Computed values

r²SCAN gives GeSiO4 [C2] (+4.5% uniaxial strain along [001], other dimensions held) an E(ε) − E(0) of 2.580 meV per atom and a uniaxial tensile stress (negative in compression) of 1.489 GPa. PBE gives double perovskite Ba2ScNbO6 [Fm-3m] (remark: doubtful) a static relative permittivity of 63.3. Experimentally, Ba2ScNbO6 (phase not stated) has a static permittivity of 35.7 (ceramic, microwave). HSE06@PBE predicts that a two-dimensional (2D) nanosheet of In2TaNbP4Br4 has a calculated bandgap of 0.77 eV. PBE predicts that InGa2P3 [R3, #146] (external pressure of 1.5 GPa) has a CBM effective mass of 0.11 m_e. r2SCAN+rVV10 predicts that rock-salt YSe [Fm-3m] (-2% biaxial strain in the (001) plane) has a D(E) averaged from about 0.2 eV below to about 0.2 eV above EF of 0.460 states/eV per atom, a Fermi velocity averaged over the Fermi surface of 8.888 10⁵ m/s, an E(ε) − E(0) of 14.63 meV per atom and an average of the two in-plane principal stresses (tension taken as positive) of -5.262 GPa. AM05 predicts that ordered MgS0.5Se0.5 [P-4m2, #115] has a shear modulus (VRH average) of 17.28 GPa, a VRH Young's modulus of 46.58 GPa, an elastic modulus C11 of 80.37 GPa, an elastic modulus C12 of 28.61 GPa and an elastic modulus C13 of 44.67 GPa. PBE predicts that MgYAuIn [F-43m] has a calculated bandgap of 0.00 eV. PBEsol predicts that Al2NP [R3m, #160] has an atomic volume of 15.0 A^3/atom. PBEsol predicts that YScTa2O8 [P2, #3] (under uniaxial strain of -0.8% in the [010] direction) has a longest Y–neighbour distance in the first coordination sphere of 2.328 Å and an average strain perpendicular to the loading direction of 0.158 %. PBE predicts that Ba2Mn2Sb3Bi [Immm, #71] has a magnetic moment per atom of 0.00 μB/atom. PET-MAD-S 1.6 (machine-learned potential) gives Ba2ZrTiO6 [P4/mmm] (at 2.5 GPa) an atomic volume of 13.6 A^3/atom. SevenNet-0+D3(BJ) (machine-learned potential) predicts that InScO3 [C2/m] has a shear modulus (VRH average) of 35.04 GPa, a VRH Young's modulus of 96.85 GPa, an isotropic Poisson ratio (VRH) of 0.382, a polycrystalline longitudinal sound velocity of 5.834 km s⁻¹, a transverse acoustic velocity vT in polycrystalline form of 2.548 km s⁻¹ and a Debye temperature from elastic constants of 366.4 K.